Calculated properties

formula & symmetry & method & remark & result \\
\hline
In2AlCrO6 & R3, no. 146 & r²SCAN+U and HSE06 & signs depend on the cell's orientation & piezoelectric coefficient d11 0.4 pC/N; piezoelectric coefficient d14 -0.1 pC/N; piezoelectric coefficient d15 1.8 pC/N; piezoelectric coefficient d22 -0.5 pC/N; piezoelectric coefficient d31 -1.2 pC/N; piezoelectric coefficient d33 9.2 pC/N \\
Cu2ZnZrS4 & I-42m, no. 121 & r2SCAN & signs depend on the cell's orientation & frequency-doubling coefficient d14 38.5 pm/V \\